[rev-vdW-DF2] WCr3O12 (space group Pm, No. 6), ε_biax = +3.6% in the (001) plane: maximum distance from Cr to its first-shell neighbors = 1.589 angstrom, perpendicular strain ε_⊥ along the (001) normal = -4.507 %
[DFT (PBE)] MoCrSb4 (space group P2), -1% biaxial strain in the (010) plane: maximum distance from Cr to its first-shell neighbors = 2.723 angstrom, perpendicular strain ε_⊥ along the (010) normal = 0.816 %
[DFT (PBEsol)] CrNbS4 (space group Cmmm, No. 65), +1% axial strain in the [001] direction: maximum distance from Cr to its first-shell neighbors = 2.352 angstrom, mean transverse normal strain = -0.247 %
[DFT (PBE)] KFeCr2O8 (space group C2/m, No. 12), ε_biax = +2% in the (001) plane: maximum distance from Cr to its first-shell neighbors = 1.687 angstrom, perpendicular strain ε_⊥ along the (001) normal = -1.822 %
[DFT (PBEsol)] Zr2Ti2CrN5 (space group Immm, No. 71), +1.5% axial strain in the [100] direction: maximum distance from Cr to its first-shell neighbors = 2.178 angstrom, mean transverse normal strain = -0.368 %
[DFT (PBEsol)] CuCo2CrO4 (space group C2/m, No. 12), ε_biax = +0.5% in the (001) plane: maximum distance from Cr to its first-shell neighbors = 1.886 angstrom, perpendicular strain ε_⊥ along the (001) normal = -0.491 %
[DFT (PBE)] Na2InCrO4 (space group C2/m), +1.5% biaxial strain in the (001) plane: maximum distance from Cr to its first-shell neighbors = 2.088 angstrom, perpendicular strain ε_⊥ along the (001) normal = -0.789 %
[DFT (PBEsol)] CrTaS4 (space group Cmmm, No. 65): maximum distance from Cr to its first-shell neighbors = 2.372 angstrom
[DFT (PBEsol)] CrSb2 (space group Pnn2, No. 34), -2.4% axial strain in the [010] direction: maximum distance from Cr to its first-shell neighbors = 2.662 angstrom, mean transverse normal strain = 0.613 %
[DFT (PBE)] V3Cr3Ga2 (space group Pmm2): maximum distance from Cr to its first-shell neighbors = 2.893 angstrom
[DFT (PBEsol)] ScMo2Cr (space group P2/m, No. 10), ε_biax = +1% in the (100) plane: maximum distance from Cr to its first-shell neighbors = 2.744 angstrom, perpendicular strain ε_⊥ along the (100) normal = -1.115 %
[rev-vdW-DF2] InCrBr3 (space group P2_1/c, No. 14), ε_biax = -0.5% in the (001) plane: maximum distance from Cr to its first-shell neighbors = 2.566 angstrom, perpendicular strain ε_⊥ along the (001) normal = 0.574 %
[DFT (PBEsol)] HfZr2Cr (space group Pmmm, No. 47), ε_biax = -1% in the (010) plane: maximum distance from Cr to its first-shell neighbors = 3.414 angstrom, perpendicular strain ε_⊥ along the (010) normal = 1.060 %
[DFT (r2SCAN)] MoCrSi2 (space group P21), -0.8% biaxial strain in the (100) plane: maximum distance from Cr to its first-shell neighbors = 2.929 angstrom, perpendicular strain ε_⊥ along the (100) normal = 0.535 %
[DFT (PBEsol)] Cr2VTe4 (space group C2/m, No. 12), ε_biax = -3% in the (001) plane: maximum distance from Cr to its first-shell neighbors = 2.932 angstrom, perpendicular strain ε_⊥ along the (001) normal = 1.626 %